First-principles data

Compound	Symmetry	System	Theory	Remark	Calculated band gap [eV]	experimental value
Se2Sn3Te	Cmc2_1, orthorhombic	-	SOGGA	doubtful: the gap is so narrow that the bands may be crossed or inverted	0.04	-
BeMgO2	I-42d, tetragonal	-	hybrid DFT (HSE06)	-	6.53	-
rutile MgF2	P42/mnm	+1% biaxial strain in the (110) plane	rev-vdW-DF2	-	6.99	unstrained MgF2 (P42/mnm): band gap 12.2 eV
AlMo2Nb3	P4/mmm, tetragonal	-	DFT (LDA)	-	0.00	-
ordered Mg0.25Zn0.75Po	P-43m, cubic	-	revM11	-	4.21	-
InGaMgO4	R3m	-1.6% biaxial strain in the (0001) plane	optB88-vdW	-	1.92	-
Al5CuRh4	P4/mmm, tetragonal	-1.2% biaxial strain parallel to (001)	DFT (r2SCAN)	-	0.00	-
Ta2NbGa2	P4/mbm	-	HSEsol	-	0.00	-
Ag3Al2Cu	Amm2, orthorhombic	fixed Ag3CuIn2 cell	DFT-PBEsol	-	0.00	-
Ir2LaSn2	I4/mmm, tetragonal	fixed LaIr2Ga2 cell	DFT-PBEsol	-	0.00	-
Cm3CdO4	R-3m, rhombohedral	-	HISS	doubtful	0.00	-
Hf3S5Se3Ti	P3m1, trigonal	-	HSE06+D3(BJ)	-	0.44	-